DFT results

1. Ti$_5$Re$_4$Ga in P4/mmm: r²SCAN formation energy per atom -0.5 eV per atom
2. LaEuAu$_2$ in P2$_1$/m: r²SCAN formation energy per atom -0.9 eV per atom
3. Nb$_4$ZnC$_2$Sb in P$\bar{6}$m2: r²SCAN formation energy per atom -0.4 eV per atom
4. Y$_{13}$Al$_2$ in P$\bar{1}$: r²SCAN formation energy per atom 0.0 eV per atom
5. C$_{13}$H$_{13}$ClCuN$_2$O$_2$ in P$\bar{1}$: r2SCAN+rVV10 formation energy per atom -0.2 eV per atom
6. Ba2Bi3 in P4/mbm: r2SCAN+rVV10 formation energy per atom -0.9 eV per atom
7. Ag$_3$Ga$_2$ in Pnma: r²SCAN formation energy per atom 0.1 eV per atom
8. CaRuCuGe2 in I-4m2: r²SCAN formation energy per atom -0.4 eV per atom
9. ScIn in Cmcm: r²SCAN formation energy per atom -0.4 eV per atom
10. Ca$_3$PdBi$_3$ in C2/m: r2SCAN+rVV10 formation energy per atom -0.8 eV per atom
11. Y$_6$P$_2$Se$_3$S in C2/m: r²SCAN formation energy per atom -2.1 eV per atom
12. Mg$_2$Pd$_4$SnBi in R$\bar{3}$m: r²SCAN formation energy per atom -0.6 eV per atom
13. Tb$_2$Co$_2$Al in Immm: r²SCAN formation energy per atom -0.3 eV per atom
14. Ti$_4$CBi$_2$ in Pbam: r²SCAN formation energy per atom -0.4 eV per atom
15. Ca$_2$Pd$_3$Ga$_4$ in Fmmm: r²SCAN formation energy per atom -0.6 eV per atom
16. Ca$_3$Ag$_6$Sn$_5$ in Immm: r²SCAN formation energy per atom -0.4 eV per atom
17. Rb$_2$MoF$_7$ in Pmn2$_1$: r2SCAN+U formation energy per atom -2.9 eV per atom
18. Ag2TeO4 in C2/m: r²SCAN formation energy per atom -0.6 eV per atom
19. Zr$_2$Ta$_2$Rh in I4/mmm: r²SCAN formation energy per atom -0.3 eV per atom
20. MgCuSi in Imm2: r²SCAN formation energy per atom -0.1 eV per atom
21. Fe$_2$Ni$_5$Pt$_2$ in C2/m: r²SCAN formation energy per atom -0.1 eV per atom
22. FrSF$_5$ in Pnma: r²SCAN formation energy per atom -2.1 eV per atom
23. Li4PoO4 in Cmcm: r²SCAN formation energy per atom -1.7 eV per atom
24. Ba$_{14}$SrMg in Amm2: r²SCAN formation energy per atom 0.0 eV per atom